Computed values

Compound & System & Method & Remark & Result \\
\hline
InAlP2 (001) covered by Mo & - & r2SCAN with HSE06 band edges & this method failed a lab check: a barrier's change between two contacts on one III–V crystal; this method failed a lab check: a barrier's change between two nitrides or other such compounds on Si or Ge & electron barrier 0.98 eV; hole barrier 1.25 eV \\
6H-SiC (000-1) covered by YCo3 & - & r2SCAN with HSE06 band edges & this method failed its lab check & electron barrier 1.84 eV; hole barrier 1.07 eV \\
O-terminated diamond (100) covered by Hf3Si2 & - & r2SCAN with HSE06 band edges & this method failed its lab check & electron barrier 2.80 eV; hole barrier 2.50 eV \\
TiRu on 6H-SiC(0001) & - & r2SCAN with HSE06 band edges & this method failed its lab check & electron barrier 1.09 eV; hole barrier 1.82 eV \\
PbWO4 (001)–Sn (100) interface & - & r2SCAN+rVV10 with HSE06 band edges & - & electron barrier 1.12 eV \\
Pnma Ni2Si(100) on Pnna GeAsSe(001) & - & r2SCAN+rVV10 with HSE06 band edges & this method failed a lab check: a barrier's change between two metals on one substrate & electron barrier 0.73 eV; hole barrier 1.55 eV \\
hexagonal CdSe (10-10) with a tetragonal Ba2SnO4 (001) overlayer & - & r2SCAN+rVV10 with HSE06 band edges & - & valence offset (film less substrate) -1.23 eV; conduction offset (film less substrate) 1.73 eV \\
Er3Si5 on InGaP2(110) & - & r2SCAN with HSE06 band edges & this method failed a lab check: a barrier's change between two contacts on one III–V crystal; this method failed a lab check: a barrier's change between two nitrides or other such compounds on Si or Ge; 4f levels left out & electron barrier 0.52 eV; hole barrier 1.22 eV \\
orthorhombic YAlO3 (110)/hexagonal Co (10-11) & - & r2SCAN+rVV10 & an idealized interface; this method failed its lab check & inverse interface capacitance with frozen ions 0.5 m²/F; added equivalent oxide thickness with frozen ions 0.2 Å \\
tetragonal CdZnTe2 (001) [zincblende (100)] with a cubic AlSb (100) overlayer, lattice match 4 & - & r2SCAN+rVV10 with HSE06 band edges & not checked against measurements & valence offset (film less substrate) 0.01 eV; conduction offset (film less substrate) 0.03 eV \\
N replacing Si at the interface between C49-TiSi2(021) and Si(110) & 0.6×10¹⁴ per cm² & r2SCAN & another sort of site lies lower; an idealized interface; this method failed its lab check & shift of the electron barrier (doped less clean) -0.07 eV \\
monolayer WSi2N4 on Nb2CS2 & - & r2SCAN+rVV10 & - & unrelaxed work of separation 0.335 J/m²; spacing 3.258 Å; work function of the contact 5.777 eV; change of vacuum level on adding the sheet -0.589 eV \\